Computed values

O vacancy with added F near the interface of orthorhombic Hf0.5Zr0.5O2(100) on amorphous SiO2, 0.7 Å into the orthorhombic Hf0.5Zr0.5O2 from interface 1
functional: HSE06
remark: one site in one model; not checked against measurements
binding energy (positive if bound) relative to interstitial F 3.5 Å into the orthorhombic Hf0.5Zr0.5O2 (Fermi level at the VBM of orthorhombic Hf0.5Zr0.5O2): -0.82 eV
binding energy (positive if bound) relative to interstitial F 3.5 Å into the orthorhombic Hf0.5Zr0.5O2 (Fermi level at mid-gap of orthorhombic Hf0.5Zr0.5O2): 2.87 eV
binding energy (positive if bound) relative to interstitial F 3.5 Å into the orthorhombic Hf0.5Zr0.5O2 (Fermi level at the CBM of orthorhombic Hf0.5Zr0.5O2): 1.29 eV

electron-impact cracking of MoOF gas to MoF⁺ + O + 2e⁻
functional: r2SCAN-D4//ωB97X-D3(BJ)
remark: not checked against measurements
thermochemical reaction threshold ΔE(0 K): 14.78 eV